rev-vdW-DF2//r²SCAN+rVV10 predicts that H2 adsorbed on a full inhibitor layer of trimethoxy(phenyl)silane (bound by SiPh(OMe)3 + H* → SiC8H11O2* + CH4O; 2.1 per nm²) on amorphous SiO2 with 4.1 OH per nm² (1.45 nm² cell) (remark: r2SCAN+rVV10 missed its lab check on layers' densities and losses; one patch of a glass that a learned potential made; the slab has a lower form) has an adsorption energy for molecular (undissociated) adsorption, negative if favourable of -0.05 eV.

r²SCAN+rVV10 gives MoCl5 adsorbed on a full inhibitor layer of 3-hexyne (bound by hexyne → C6H9* + ½ H2; 3.2 per nm²) on bare Ru(0001) (1.57 nm² cell) (remark: not checked against measurements; the adsorbed precursor is ionized, so this holds only at about one per cell) an adsorption energy for molecular (undissociated) adsorption, negative if favourable of -1.66 eV.